DFT results

* RbNaPtH2 (R3m): PBEsol lowest optical-branch frequency at the BZ center (negative for an imaginary mode) 44.79 1/cm, orientationally averaged electronic relative permittivity εr,∞ 3.928, directionally averaged long-wavelength refractive index 1.982, optical anisotropy Δn (ne − no) -0.283
* Ga₂TeS (#160): r2SCAN lowest optical-branch frequency at the BZ center (negative for an imaginary mode) 69.69 1/cm
* InB₂P₃ (#156): SevenNet-0 (machine-learned potential) lowest optical-branch frequency at the BZ center (negative for an imaginary mode) 31.32 1/cm
* LiSbSe₂ (#166): PET-OMat-S+D3(BJ) (machine-learned potential) lowest optical-branch frequency at the BZ center (negative for an imaginary mode) 58.49 1/cm
* Sr2Ag2MgO2Se2 (I4/mmm): PBEsol lowest optical-branch frequency at the BZ center (negative for an imaginary mode) 50.23 1/cm
* CaHOF (#160): r²SCAN+D4 lowest optical-branch frequency at the BZ center (negative for an imaginary mode) 246.3 1/cm, orientationally averaged electronic relative permittivity εr,∞ 2.182, directionally averaged long-wavelength refractive index 1.477, optical anisotropy Δn (ne − no) -0.054
* D022 VPd3 (I4/mmm), +3% shear strain between [100] and [001]: SevenNet-l3i5 (machine-learned potential) lowest optical-branch frequency at the BZ center (negative for an imaginary mode) 112.1 1/cm
* Ag2LuGaSe4 (I-4): r2SCAN lowest optical-branch frequency at the BZ center (negative for an imaginary mode) 21.52 1/cm
* BaAg₂SnS₄ (#23): r2SCAN lowest optical-branch frequency at the BZ center (negative for an imaginary mode) 46.29 1/cm
* MnIn₁₂ (#204): SevenNet-l3i5 (machine-learned potential) lowest optical-branch frequency at the BZ center (negative for an imaginary mode) 22.18 1/cm
* MgLaPd₂Ge (#119): PBEsol lowest optical-branch frequency at the BZ center (negative for an imaginary mode) 71.92 1/cm, phonon-limited in-plane resistivity ρab at room temperature 49.06 uOhm cm, phonon-limited electrical resistivity ρc at room temperature 119.8 uOhm cm, electron-phonon coupling constant λ 1.087, 300 K electron mean free path 2.329 nm
* SiGe3 (R3m), +1.5% biaxial strain in the (0001) plane: PBEsol lowest optical-branch frequency at the BZ center (negative for an imaginary mode) 53.32 1/cm